First-principles data

With r²SCAN, we obtain for LiMgPS4 (I-4, no. 82) an energy above the ground-state hull of 18 meV/atom, an atomisation energy per atom of 3.63 eV atom⁻¹ and a theoretical density of 1.98 g/cm³.
Calculations on SrPdTe (I41md, no. 109) with HSE yield a calculated minimum direct energy gap of 0.94 eV, a calculated SOC-corrected band gap of 0.55 eV and a calculated min. direct gap (incl. SOC) of 0.91 eV.
Calculations on TiCu2Zn (P4/mmm, no. 123) with r²SCAN yield a formation energy of -0.12 eV atom⁻¹.
Calculations on Zr3SBr7 (P3m1, no. 156) with r2SCAN+rVV10 yield a net spin moment of 0.00 μ_B/atom.
Calculations on Y8NTe4Se3 (R-3m) with r2SCAN+rVV10 yield an ωp of 2.22 eV, a root-mean-square Fermi velocity of 3.47 ×10⁵ m/s, an interconnect figure of merit ρλ of 38.3 ×10⁻¹⁶ Ω m², a lowest free-carrier plasma energy of 1.35 eV, an ωp,max of 2.54 eV and a product of bulk resistivity and mean free path (ρ0λ) along the optimal axis of 29.5 ×10⁻¹⁶ Ω m².
Calculations on YCuSn3 (Pbcm, no. 57) with r²SCAN yield an ωp of 4.16 eV, a root-mean-square Fermi velocity of 5.94 ×10⁵ m/s, an interconnect figure of merit ρλ of 18.6 ×10⁻¹⁶ Ω m², a lowest free-carrier plasma energy of 3.17 eV, an ωp,max of 4.62 eV and a product of bulk resistivity and mean free path (ρ0λ) along the optimal axis of 15.8 ×10⁻¹⁶ Ω m².
With r2SCAN+rVV10, we obtain for NaNpBr4 (Imma, no. 74) a hole effective mass along b of 1.1 m₀.
With r²SCAN, we obtain for PbMgSi2O6 (C2/c, no. 15) a mean Bader effective charge QB of Pb of 1.47 e, a mean Bader effective charge QB of Mg of 1.78 e, a mean Bader effective charge QB of Si of 3.32 e and a mean Bader effective charge QB of O of -1.65 e.
With r²SCAN, we obtain for Pt2AsO6 (P42/mnm, no. 136) an average volume per atom of 10.7 Å^3/atom.
Calculations on ZnCr2Te4 (Fd-3m, no. 227) with r2SCAN+rVV10 yield a local magnetic moment on Cr of 3.11 μB and a local magnetic moment on Te of -0.11 μB.
With r²SCAN, we obtain for CoRhZnGa (F-43m, no. 216) (remark: metallic, and in good metals electrons carry most of the heat) a bulk modulus divided by modulus of rigidity of 2.13, a longitudinal sound velocity of 5.36 km/s, a shear-wave speed cs of 2.88 km/s, an average sound velocity of 3.21 km/s, a Debye temperature of 409 K and a minimum lattice thermal conductivity κ_min of 1.1 W/m·K.
With r²SCAN, we obtain for RhCu5Au6 (Immm, no. 71) a Rh-4d N(EF) per eV per Rh atom of 1.32, a Cu-3d N(EF) per eV per Cu atom of 0.12 and an Au-5d N(EF) per eV per Au atom of 0.12.
With r2SCAN+rVV10, we obtain for Ca4PS2 (Cmcm) a n(P 3p) per atom summed over filled states of 4.9, a normalized first moment of the occupied P 3p projected density of states about EF of -2.71 eV, a n(S 3p) per atom summed over filled states of 5.4 and a normalized first moment of the occupied S 3p projected density of states about EF of -4.66 eV.
Calculations on Pt3CuAs8 (R-3, no. 148) with r²SCAN yield a Re εr at 633 nm wavelength of 14 and an optical dielectric constant (imaginary part, 633 nm) of 24.
With r²SCAN, we obtain for La2PdAg (P21/m, no. 11) a single-crystal elastic constant C44 of 16.1 GPa, a single-crystal elastic constant C55 of 6.7 GPa, a single-crystal elastic constant C66 of 18.8 GPa, a single-crystal elastic constant C15 of 4.4 GPa, a single-crystal elastic constant C25 of 4.7 GPa and a single-crystal elastic constant C35 of -0.5 GPa.
Calculations on pyrochlore Pu2Zr2O7 with HSE yield a calculated minimum direct energy gap of 2.47 eV.